{"compound": "Mg4CdS5", "space_group": "R3m", "method": "HSE06", "calculated bandgap energy [eV]": 3.35}
{"compound": "Ca2GeO4", "space_group": "Imma", "system": "temperature: 300, mass of: Ca, mass: 24.3", "method": "Boltzmann equation in r2SCAN, with Ca's mass set to 24.3", "average lattice thermal conductivity at 300 K (BTE, r2SCAN) with the atomic mass of one element changed [W/(m·K)]": 8.35, "largest eigenvalue of κ_lat (r2SCAN, phonon BTE, T = 300 K, one element's mass altered) [W/(m·K)]": 10.11, "κ_lat along the lowest-conductivity axis (T = 300 K, BTE, r²SCAN, mass of one atomic species changed) [W/(m·K)]": 7.33, "κ_lat anisotropy ratio (max/min) at 300 K from the r2SCAN phonon BTE with mass substitution on a single element": 1.38, "r2SCAN BTE isotope-pure κph at T = 300 K, averaged over directions, with one element assigned a different mass [W/(m·K)]": 8.43, "average frequency-normalised phonon broadening at 300 K from Boltzmann transport in r2SCAN with a modified mass for one element [%]": 1.40}
{"compound": "AgMg2GaTe4 (silver magnesium gallium telluride)", "space_group": "I-42m", "method": "r2SCAN", "bulk modulus B [GPa]": 41}
{"compound": "Sr2Ru3O10", "space_group": "C2", "system": "(100) surface", "method": "r2SCAN", "ionization potential (IP) [eV]": 4.24}
{"compound": "wurtzite gallium(III) arsenide", "space_group": "P63mc", "method": "r2SCAN+rVV10", "calculated density [g/cm3]": 5.34, "energy above the lowest-energy combination of other phases [meV/atom]": 12, "cohesive energy per atom [eV/atom]": 3.48, "observed": "GaAs (F-43m): cohesive energy = 3.26 eV per atom (printed per chemical bond, four bonds per atom pair); GaAs (zincblende, F-43m): density = 5.3 g/cm³ (300 K)"}
{"compound": "(121) digallium pentatelluride surface", "space_group": "I4/m", "method": "r2SCAN+rVV10", "E_surf [J/m^2]": 0.38}
{"compound": "Cu3PSe2S2", "space_group": "Pmn21", "method": "Boltzmann equation in r2SCAN", "fractional contribution of intermode tunnelling to κph at T = 300 K from the phonon Boltzmann equation in r2SCAN [%]": 5.07, "anisotropy factor κ_lat(max)/κ_lat(min) at T = 300 K from the BTE with the r2SCAN meta-GGA": 1.37, "300 K lattice thermal conductivity (LTC) in the lowest-κ direction from r2SCAN Boltzmann transport calculations [W/(m·K)]": 2.20, "average relative linewidth ⟨Γ/ω⟩ at 300 K from the r2SCAN phonon Boltzmann equation [%]": 3.55, "average κL (r2SCAN, 300 K) [W/(m·K)]": 2.61}
{"compound": "Cr4SnS8 (chromium tin sulfide)", "space_group": "F-43m", "method": "r2SCAN, Reuss's bound at 300 K", "Reuss bulk modulus KR at 300 K (r2SCAN) [GPa]": 58.2}
{"compound": "Sr2MnSbO6", "space_group": "I4/m", "method": "HSE06", "calculated bandgap energy [eV]": 1.98}
{"compound": "Hg2CdO2(SO4)", "space_group": "P-1", "method": "r2SCAN+rVV10", "calculated density [g/cm3]": 7.40, "energy above the lowest-energy combination of other phases [meV/atom]": -22, "cohesive energy per atom [eV/atom]": 3.45}
{"compound": "Ca5Zr3F22 (calcium zirconium fluoride)", "space_group": "P21212", "method": "r2SCAN", "net magnetic moment μ [Bohr magnetons per atom]": 0.00}
{"compound": "Sr2Al2O5 (strontium aluminum oxide)", "space_group": "Pbca", "method": "HSE06", "volume per atom [Å3/atom]": 13.7}
{"compound": "MgCd2ZnTe4", "space_group": "I-42m", "method": "HSE06", "calculated bandgap energy [eV]": 2.06}
{"compound": "MnCrTi(PO4)3", "space_group": "R3c", "method": "r2SCAN+U", "shear modulus μ [GPa]": 67, "Young's modulus E [GPa]": 175}
{"compound": "kesterite Ag2ZnGeS4", "system": "temperature: 300, mass of: Ag, mass: 27.0", "method": "Boltzmann equation in r2SCAN, with Ag's mass set to 27", "average lattice thermal conductivity at 300 K (BTE, r2SCAN) with the atomic mass of one element changed [W/(m·K)]": 1.51, "largest eigenvalue of κ_lat (r2SCAN, phonon BTE, T = 300 K, one element's mass altered) [W/(m·K)]": 1.53, "κ_lat along the lowest-conductivity axis (T = 300 K, BTE, r²SCAN, mass of one atomic species changed) [W/(m·K)]": 1.48, "κ_lat anisotropy ratio (max/min) at 300 K from the r2SCAN phonon BTE with mass substitution on a single element": 1.03, "r2SCAN BTE isotope-pure κph at T = 300 K, averaged over directions, with one element assigned a different mass [W/(m·K)]": 1.52, "average frequency-normalised phonon broadening at 300 K from Boltzmann transport in r2SCAN with a modified mass for one element [%]": 6.39}
{"compound": "K2VS2F", "space_group": "P2/m", "system": "temperature: 300", "method": "Boltzmann equation in r2SCAN", "average relative linewidth ⟨Γ/ω⟩ at 300 K from the r2SCAN phonon Boltzmann equation [%]": 7.78, "fractional contribution of intermode tunnelling to κph at T = 300 K from the phonon Boltzmann equation in r2SCAN [%]": 23.44}
{"compound": "(01-12) CaHf(BO3)2 surface", "space_group": "R-3", "method": "r2SCAN", "E_surf [J/m^2]": 0.81}
{"compound": "SrAu2GeSe4", "space_group": "I222", "method": "r2SCAN+rVV10", "net magnetic moment μ [Bohr magnetons per atom]": 0.00}
{"compound": "Hg3HfS2Cl6", "space_group": "P21/c", "method": "HSE06", "calculated bandgap energy [eV]": 4.04}
{"compound": "Mg2SnSe4", "space_group": "Pnma", "method": "HSE06", "smallest HSE06 direct gap between the first and second conduction bands near the band edge (up to 5 eV) [eV]": 0.06}
{"compound": "wurtzite ZnO", "space_group": "P63mc", "method": "r2SCANh", "static dielectric constant": 8.4, "observed": "static permittivity = 9 (300 K, bulk material)"}
{"compound": "Gd2InSbO7", "space_group": "Imma", "method": "r2SCAN", "bulk modulus B [GPa]": 176}
{"compound": "(NO2)TaF6", "space_group": "Cmmm", "method": "r2SCAN+rVV10", "calculated bandgap energy [eV]": 4.34}
{"compound": "Mg2MnF6 (magnesium manganese fluoride)", "space_group": "P-31m", "method": "derived from displacements and Berry phases for the dielectric response (r2SCAN+U)", "frequency of the softest polar mode [cm⁻¹]": 144}
{"compound": "Rb2Te3", "space_group": "Pnma", "system": "(210) surface", "method": "r2SCAN+rVV10", "E_surf [J/m^2]": 0.26}
{"compound": "La5AsS4", "space_group": "I4/mmm", "method": "r2SCAN", "E_form [eV/atom]": -2.32}
{"compound": "chalcopyrite CdSnP2", "space_group": "I-42d", "method": "HSE06", "n-type Fermi surface complexity factor Nv*K* from HSE06": 0.9, "smallest principal electron effective mass (HSE06) [m0]": 0.09, "HSE06 electron effective mass along the heaviest direction [m0]": 0.10, "minimum vertical separation between the two lowest conduction bands near the CBM (HSE06) [eV]": 0.92, "assured electron Fermi-surface complexity factor Nv*K* at the HSE06 level": 0.9, "assured electron DOS mass mde calculated with the HSE06 hybrid functional [m0]": 0.09}
{"compound": "PbGd2Se4 (lead gadolinium selenide)", "space_group": "P2/m", "method": "r2SCAN", "E_form [eV/atom]": -1.70}
{"compound": "Ga4SnSb2Se", "space_group": "I-42m", "system": "temperature: 300, mass of: Ga, mass: 27.0", "method": "Boltzmann equation in r2SCAN+rVV10, with Ga's mass set to 27", "coherence fraction κC/(κP + κC) at 300 K from r2SCAN BTE calculations with one element's mass modified [%]": 0.56, "4-phonon to total scattering rate ratio τ_4ph⁻¹/τ_tot⁻¹ for heat-carrying modes with one element's mass rescaled (phonon BTE, r2SCAN, 300 K) [%]": 13.5, "mean free path above which phonons carry half of the heat at 300 K (Boltzmann transport equation, r²SCAN, altered mass for one element) [nm]": 260.5, "κph,a (300 K, r2SCAN BTE, modified mass for one atomic species) [W/(m·K)]": 17.60, "b-axis lattice thermal conductivity at 300 K (BTE, r2SCAN) with the atomic mass of one element changed [W/(m·K)]": 17.60, "r²SCAN Boltzmann transport lattice thermal conductivity κ_lat along c at 300 K with an artificial mass for one element [W/(m·K)]": 14.40}
{"compound": "ZrNb3C4 (zirconium niobium carbide)", "space_group": "R-3m", "method": "r2SCAN", "volume per atom [Å3/atom]": 11.7}
{"compound": "ErCoGe2 (erbium cobalt germanide)", "space_group": "Cmcm", "method": "r2SCAN", "volume per atom [Å3/atom]": 17.1}
{"compound": "Zr-W-Mo compound ZrWMo", "space_group": "Imma", "method": "r2SCAN", "E_form [eV/atom]": -0.13}